First-principles data

| crystal | symmetry | system | method | remark | result |
|---|---|---|---|---|---|
| a-Si3N4 with 4.3 NH2/nm² and 4.3 NH/nm² | - | reaction N-H* + Ru(cymene)(chd) → N-Ru(cymene)(chd·H)* (Ru(cymene)(chd) = (1,3-cyclohexadiene)(p-cymene)ruthenium) at a full inhibitor layer of acetic acid (bound by AcOH + NH2* → C2H3O2* + NH3; 4.3 per nm²), 1.16 nm² cell, gas at 10 Pa | transition-state theory on HSE06-D3(BJ)//r2SCAN+rVV10 | not checked against measurements; a spectator ligand has slipped on or left its metal; its edge-sharing tetrahedra may be unusually reactive; one patch of a glass that a learned potential made; the slab has a lower form; with estimated vibrations | Arrhenius activation energy of the reaction from the adsorbed state (250 °C) 3.11 eV; log10 of the rate constant of the reaction from the adsorbed state in s⁻¹ (250 °C) -15.7; log10 of the reverse rate constant in s⁻¹ (250 °C) 5.0; log10 of the forward rate per site in s⁻¹, ignoring the reverse reaction (250 °C) -22.1 |
| clean Cu(111) | - | HfCl4 adsorbed on a full inhibitor layer of 2,2,6,6-tetramethyl-3,5-heptanedione (enol) (bound by Hthd → C11H19O2* + ½ H2; 1.3 per nm²), 1.48 nm² cell | transition-state theory on rev-vdW-DF2//r2SCAN+rVV10 | not checked against measurements; the inhibitors move aside, over an unknown barrier; with estimated vibrations | Arrhenius activation energy of molecular desorption (250 °C) 0.37 eV; log10 of the rate constant of molecular desorption in s⁻¹ (150 °C) 12.0; log10 of the rate constant of molecular desorption in s⁻¹ (250 °C) 12.9 |
| amorphous SiO2 with 4.1 OH per 100 Å² of surface | - | inhibitor layer of benzotriazole (bound by benzotriazole + OH* → C6H4N3* + H2O), 1.45 nm² cell | optB88-vdW//r2SCAN+rVV10 | r2SCAN+rVV10 missed its lab check on layers' densities and losses; one patch of a glass that a learned potential made; the full layer is unfavourable at 200 °C and 100 Pa; the slab has a lower form | saturation coverage (until sites run out or further molecules gain over 0.6 eV less than the first) 2.1 molecules per nm² |
| amorphous-state AlOF | - | reaction AlI* + F* + HI(g) → AlI2* + HF(g) at a top Al atom (originally bonded to 4 F and 2 O), in a rebuilt form of the surface, 1.39 nm² cell | r2SCAN+rVV10 | not checked against measurements; a state may be metastable; one site of one small amorphous model | reaction energy of the ligand's uptake 0.79 eV |
| CH3(a) → CH2(a) + H(a) on the (110) face of CsCl-prototype RuSi terminated by both Ru and Si | - | - | optB88-vdW//rev-vdW-DF2 | the same calculation in rev-vdW-DF2 missed its lab check | activation barrier from the adsorbed reactant 0.82 eV |
| wurtzite AlN with silicon substituted on 12.5% of cation sites and a compensating cation-vacancy concentration of 4.17% of cation sites | - | stress-free, one quasi-random Al40Si6N48 cell, single domain | DFT (LDA) | not checked against measurements | elastic constant C11 376 GPa; elastic constant C12 134 GPa; elastic constant C13 105 GPa; elastic constant C33 346 GPa; elastic constant C44 110 GPa |
| K-doped Au Σ5 (310)[001] symmetric tilt grain boundary (fcc) | - | one solute atom per 0.54 nm² | RPBE | the same calculation in r2SCAN missed its lab check | segregation energy from a substitutional site in bulk Au (negative if bound) (most stable site) -1.33 eV |
| gas-phase addition of NH3 to MoO2Br2 to form Mo(NH2O)(OH)Br2 | - | - | r2SCAN-D4 on a saddle from the learned potential OrbMol-v2 | not checked against measurements; DFT didn't confirm this saddle | transition-state electronic energy relative to the separated reactants (singlet path) 331.8 kJ/mol |
| Li2AgAl | #216 | r2SCAN structure | r2SCAN + Boltzmann transport with a constant mean free path | this method missed its lab check | apparent carrier density from the size of the mean Hall coefficient at 295 K 10.1 ×10²² cm⁻³; Hall mobility at 295 K per nm of mean free path 0.693 cm²/(V s) |
| Ir substituting for one Si atom at a depth of 4.5 Å in Si-terminated CoSi2(111) | - | - | BEEF-vdW on rescaled rev-vdW-DF2 geometries | the same calculation in rev-vdW-DF2 missed its lab check on pure metals; the thin clean slab is slightly more stable with its upper planes slid | substitution energy (Ir taken from solid Ir, Si returned to solid Si) 0.33 eV; segregation energy (from the like site 6.1 Å deep, negative if this site is favored) -0.03 eV |
| gaseous MoI5⁺ | - | rearranged, cation of: molybdenum pentaiodide | ωB97M-V//ωB97X-D3(BJ) | a ground state's spin is unsure | ground-state spin multiplicity 3 |
| amorphous 2:2:1 indium-gallium-zinc oxide | - | Zn atom (bonded to 5 O at 1.93 to 2.21 Å), defect-free, quenched sample 4 | HSE06 on r2SCAN geometries | such values missed their lab check; a learned potential made the glass | quadrupole coupling C_Q of ⁶⁷Zn -19.6 MHz |
| gaseous Si(OMe)3(StBu) | - | name: (tert-butanethiolato)trimethoxysilane | PBE0-D3(BJ)//ωB97X-D3(BJ) | not checked against measurements | vertical ionization energy 8.65 eV; adiabatic ionization energy 8.12 eV; adiabatic electron affinity (the anion is in loosely held pieces) 0.42 eV; anion vertical detachment energy (the anion is in loosely held pieces) 3.29 eV |
| β-Ga2O3 | C2/m | Pb on Ga's site, in its lowest form at each charge | DFT-HSE06 | not checked against measurements | relaxation volume (charge +1, Fermi level at the valence band top) 10.6 Å³; relaxation volume (charge +1, Fermi level at the conduction band bottom) 18.0 Å³; slope of the formation energy with tensile biaxial strain in the (001) plane (charge +1, Fermi level at the valence band top) -177 meV/%; slope of the formation energy with tensile strain under uniaxial stress along [100] (charge +1, Fermi level at the valence band top) -31 meV/% |
| TiSi2 (titanium disilicide) | #70 | La substituting for Ti (LaTi) | RPBE on r2SCAN geometries | not checked against measurements | solution energy (against bulk La and bulk Ti) 4.27 eV |
| Si in place of Al at the 180° domain wall on (21-30) in wurtzite AlN | - | an IDB* with a kink every 2½ cells, whose step moves those kinks, at +2% biaxial strain across the polar axis, charge +1, one defect per 82 Å² of wall | PBEsol on r2SCAN+rVV10 geometries | not checked against measurements; uncorrected for its images' field, which can attract the wall | barrier for the wall to step through the defect (easier direction) 1.283 eV; barrier for the wall to step through the defect (harder direction) 1.284 eV; highest overall climb for the wall to pass the defect (easier direction) 1.314 eV; highest overall climb for the wall to pass the defect (harder direction) 1.369 eV |
| monoclinic zirconia | #14 | N-H pair (N_O–H_i), charge -1, spin 1/2, on the O site with 3 Zr at a mean 2.09 Å, about C1 symmetry, nucleus: Zr with 7 O at 2.09 to 2.27 Å, 3.3 Å from the atom with the most spin | DD-PBE0 on HSE06 geometries | hardly checked against measurements for such a metal; this charge is never the stable one; the orbital term is left out, and may be large; the isotropic part lacks core polarization | axial ⁹¹Zr hyperfine coupling b (A∥ = a + 2b) -6.59 MHz |
| amorphous GaZnO_x (Ga/Zn = 1/2) | - | Zn atom (bonded to 5 O; to 4 O without the defect; 3.16 Å from the defect) at interstitial H (charge +1; as a hydroxyl; nearest metals Zn at 2.3 Å, Zn at 2.4 Å, Ga at 2.5 Å, Zn at 2.5 Å and Zn at 2.6 Å) | DFT-r2SCAN | not checked against measurements; a learned potential made the glass; without the cell's charged background, about 0.2 eV higher per unit of positive charge; with the core hole its sign may differ | initial-state Zn 1s binding-energy shift (relative to its element's mean in the defect-free film) 0.13 eV; initial-state Zn 1s binding-energy shift (relative to the same atom without the defect) -0.17 eV |
| rutile-phase TiO2 with 4 substitutional Te on the Ti sublattice per 8-formula-unit supercell | - | one quasi-random cell, stress-free, space group P1, the ideal rutile cell's axes a ≤ b | r2SCAN+rVV10 | not checked against measurements; functionals give different forms of the rutile cell | lattice constant a 4.739 Å; lattice constant b 4.839 Å; lattice constant c 3.308 Å; volume per formula unit 37.84 Å³; largest deviation of a cell angle from 90° 3.5 degrees |
| amorphous 5:1:3 indium-gallium-zinc oxide | - | O atom (bonded to 3 In and 2 Zn at 2.01 to 2.61 Å), defect-free, quenched sample 2 | LAK on r2SCAN geometries | such values missed their lab check; a learned potential made the glass | quadrupole coupling C_Q of ¹⁷O 3.34 MHz |
| a-InGaZnO4 obtained at a quenching rate of 270 K ps⁻¹ | - | Ga atom (bonded to 5 O; 3.86 Å from the defect) at an O vacancy (charge 0; the missing O was bonded to 2 In and 2 Zn; nearest metals Zn at 1.7 Å, In at 1.9 Å, In at 2.1 Å, Zn at 2.6 Å and Zn at 3.2 Å) | DFT-r2SCAN | such values missed their lab check; a learned potential made the glass | quadrupole coupling C_Q of ⁷¹Ga -8.1 MHz; field-gradient asymmetry η 0.65 |
| otherwise H-covered 4H-SiC(000-1) | - | reaction H2(g) + Cl* → H* + HCl(g) (exchange with a surface group; the two bonds swap partners) at a surface C atom, a neighbouring C bears H, 0.98 nm² cell | r2SCAN+rVV10 | not checked against measurements | adsorption energy before reaction (negative if bound) -0.05 eV; reaction energy (from the separated reactants to the separated products) -0.68 eV; reaction energy (from the separated reactants to the adsorbed products, before desorption) -0.83 eV; desorption energy of the gaseous product 0.15 eV |
| CH2CH2CH2CHCH ring adsorbed on Ir(211) | - | - | r2SCAN+rVV10//rev-vdW-DF2 | the same calculation in rev-vdW-DF2 missed its lab check on binding energies | harmonic free energy of adsorption at 10 Pa (200 °C) -1.26 eV; harmonic free energy of adsorption at 10 Pa (300 °C) -0.98 eV; harmonic free energy of adsorption at 10 Pa (400 °C) -0.71 eV |
| Ti5Si3 (pentatitanium trisilicide) | #193 | Al interstitial defect (Al_i) | optB86b-vdW on r2SCAN geometries | not checked against measurements; it pushes an atom of Si off its site | solution energy (against bulk Al) 0.79 eV |
| LiYCu2P2 | #164 | r2SCAN structure | LAK + Boltzmann transport with a constant mean free path | the same calculation in r2SCAN missed its lab check | ordinary weak-field Hall coefficient at 295 K (negative if electron-like) (field along a) -47.8 ×10⁻¹⁰ m³/C; ordinary weak-field Hall coefficient at 295 K (negative if electron-like) (field along c) 31.5 ×10⁻¹⁰ m³/C; ordinary weak-field Hall coefficient at 295 K (negative if electron-like) (averaged over directions) -21.4 ×10⁻¹⁰ m³/C |
| hydroxylated monoclinic HfO2(-111), with 2.3 terminal OH and 2.3 bridging OH per nm² | - | band of the bend of CH bonded to two C (the 6th highest in wavenumber of 9 such; 3 modes per cell) at the reacting site after the step OH* + aniline → NHPh* + H2O, 1.3 nm² cell | rev-vdW-DF2 | such values missed their lab check in r2SCAN+rVV10; the product may have lower forms | harmonic wavenumber (intensity-weighted mean) 974 cm-1 |
| Si(SiH3)3-Br + HF2⁻ (Si-Br cleavage in water, cluster model of halogen-etched Si) | - | 3 further explicit waters, etchant at 1 mol/L, associative path | ωB97M-V/SMD//B3LYP-D4 | this method missed its lab check; the change with temperature is unreliable; rough, as its top isn't a saddle | Gibbs energy barrier at 80 °C (largest rise from the reactants or any minimum reached first) 48.0 kJ/mol; log10 of the Eyring rate per bond in s⁻¹ (80 °C, 1 mol/L of etchant) 5.8 |
| single-layer MoS2 nanosheet | - | one impact of a neutral 5 eV Cl atom, incident along the normal, on a line that passes 1.44 Å from S at the top and 1.89 Å from S at the top, slab at 0 K, depths below the host's highest atom, negative above it | r2SCAN molecular dynamics | one trajectory, not a mean | kinetic energy of the projectile (at 1.3 fs) 5.28 eV; kinetic energy of the projectile (at 13 fs) 5.43 eV; kinetic energy of the projectile (at 24.5 fs) 5.40 eV; kinetic energy of the projectile (at 36.6 fs) 4.15 eV; kinetic energy of the projectile (at 51 fs) 0.48 eV; kinetic energy of the projectile (at 65.5 fs) 0.46 eV |
| layered hexagonal AlN doped with 41.7 cat% Sc, held flat | - | clamped to the wurtzite phase's (0001) plane at +3% biaxial strain, one quasi-random Al28Sc20N48 cell | DFT-PBEsol | not checked against measurements | lattice constant a 3.418 Å; lattice constant c 4.343 Å |
| AB-type thermal ALD of Rh on the Rh(111) surface (A = Rh(hfac)(CO)2, B = H2O) | - | doses: 10 Pa for 2 s then 100 Pa for 10 s, with 5 s purges, hfac: hexafluoroacetylacetonate | a mean-field microkinetic model on RPBE//rev-vdW-DF2 (worse than guessing on published processes) | this model missed its lab check; the model has no sink for the precursor's carbon, so any that stays limits growth; self-limited growth, with solid C favoured | net Rh growth per cycle (300 °C) 0.20 atoms/nm² |
| Tc + Rh system (two neutral atoms in free space) | - | lowest electronic state found, classical scattering by the repulsive part of the potential, by centre-of-mass energy | scalar-relativistic CCSD(T) | not checked against measurements | momentum-transfer cross section (at 100 eV) 4.46 Å² |
| amorphous 4:2:3 indium-gallium-zinc oxide | - | In atom (bonded to 6 O; 3.67 Å from the defect) at an O vacancy (charge 0; the missing O was bonded to 3 In and 1 Zn; nearest metals In at 1.7 Å, In at 2.1 Å, Zn at 2.4 Å, In at 2.7 Å and Zn at 3.1 Å) | HSE06 on r2SCAN geometries | such values missed their lab check, which had only other elements; a learned potential made the glass; it may ionize in a larger cell | quadrupole coupling C_Q of ¹¹⁵In 221 MHz |